Simulation summary

When the (010) surface of La2S3 [Pnma] (6.1 Å film) is calculated with DFT-LDA, the average nearest-neighbor distance is 2.758 Å, the z_max − z_min of the slab's atomic positions is 5.291 Å and the min. internuclear distance is 2.667 Å.